Calculated properties

DFT (r2SCAN) run on Zn2Ge2AsP3(001) (space group C2, no. 5) finished: surface energy per unit area = 0.9 J m⁻²
DFT (r2SCAN) run on KIrS2(10-14) (space group R-3m, no. 166) finished: surface energy per unit area = 0.6 J m⁻²